## bare In0.5Ga0.5As(110) surface, surface In atom (bonded to 3 As, and to F of the adsorbate; 0.5 Å below the adsorbate-free surface's top heavy atom) beside reacted SF6 (split into F3S (with no bond to the surface), F (on In), F (on As) and F (on Ga)), adsorbed at a surface density of 0.69 × 10¹⁴ per cm²
r2SCAN on r2SCAN+rVV10 geometries results
remark: the alloy is an ordered stand-in; other products may be lower
ground-state partial charge on In from Bader analysis: 0.97 e
Bader charge on In in the core-hole state, including the charge of the hole: 1.10 e

## InP, O_{P}–Si_{In} complex, net charge +2 e
r2SCAN results
In Bader charge averaged over 2 atoms located 4.2 Å from the center of the defect: 0.83 e
P Bader charge averaged over 2 atoms located 4.7 Å from the center of the defect: -0.81 e
In Bader charge averaged over 2 atoms located 4.9 Å from the center of the defect: 0.83 e